crystal; case; method; remark; result
Si(100)-(2×1), with one Cl on each dimer atom; "etch step (*Ge)SiCl3 → *GeCl + SiCl2(g) (SiCl2 leaving; once the site has reacted with 2 Cl2; Ge in place of three of the site's Si neighbours), 1.18 nm² cell"; r2SCAN+rVV10; includes the strain of a crowded layer; ΔZPE of reaction with the products at infinite separation -0.05 eV
hydroxylated bixbyite In2O3(111) (3.4 bridging OH nm⁻²); "reaction O-H* + O-GaMe2* → (O)2GaMe* + CH4 (later ligand exchange; following O-H* + GaMe3 → O-GaMe2* + CH4; the grafted Ga is bonded to one O and one OH of the surface), 1.78 nm² simulation cell"; r2SCAN+rVV10; may be largely strain; ΔZPE of reaction (to separated products) -0.07 eV
otherwise H-covered Si(001)-2×1, with its top layer of Ge; reaction Cl* + H* → HCl(g) (recombinative desorption) with one atom from each of two neighbouring top atoms that aren't dimerised (GeH-Cl and GeH-H), 2.36 nm² cell; r2SCAN+rVV10; -; ΔZPE of reaction (to separated products) -0.06 eV
non-crystalline AlN; reaction Al-N + HBr → Al-Br + H-N of one molecule with one Al-N bond, one bond chosen as representative, 1.87 Å long, coordination 4 N at the attacked Al and 3 Al at the leaving N, angles to the bond at that N 110° and 114°; r2SCAN+rVV10; "a learned potential made the glass; other bonds change too; the molecule falls apart with no barrier; the attacked bond doesn't fully break"; zero-point vibrational energy correction to the reaction energy (isolated molecule and bare glass as reactants) 0.18 eV
amorphous HfO2 surface with an F coverage of 6.7 nm⁻²; ligand transfer F* + In(CH3)3 → CH3* + InF(CH3)2, which hands CH3 to a top Hf atom (originally bonded to 5 F and 1 O), in-plane supercell area: 1.19 nm2; r2SCAN+rVV10; "one patch of a glass that a learned potential made; the ligand ends on another atom; the surface is metastable, as it has a lower form"; zero-point energy correction to the reaction energy, from separated reactants to separated products -0.01 eV
otherwise clean silicon (001)-2×1 surface with one carbon atom just beneath the site; "reaction SiH3* → SiH2* + H* (decomposition of an adsorbed fragment; the group's H moves to a surface Si atom that is three or more bonds from its site, and its Si atom bonds to a surface Si atom that is two bonds from its site) at the two atoms of one dimer (Si-SiH3 and Si-H), 2.36 nm² simulation cell"; r2SCAN+rVV10; a state with two lone dangling bonds may have a lower, spin-polarized form; difference in zero-point energy between products and reactants (products minus reactants) 0.03 eV
amorphous Si3N4 with 4.3 NH2 and 4.3 NH per nm²; etch step (*N)3Si(NH2) + HF(g) → (*N)3SiF + NH3(g) (HF replacing NH2), at the Si that starts bonded to N at 1.73, N at 1.73, N at 1.79 and N at 1.79 Å, whose 1.73 Å bond breaks, 1.16 nm² cell; r2SCAN+rVV10; "its edge-sharing tetrahedra may be unusually reactive; one patch of a glass that a learned potential made; one site of one small amorphous model; the surface is metastable, as it has a lower form"; zero-point energy correction to the reaction energy from separated reactants to separated products 0.04 eV
pristine Ir(111) surface; reaction B2H6 → H* + B2H5* (dissociative adsorption), 1.02 nm² simulation cell; r2SCAN+rVV10; other bonds change too; ΔZPE of reaction (separated reactants → product) -0.27 eV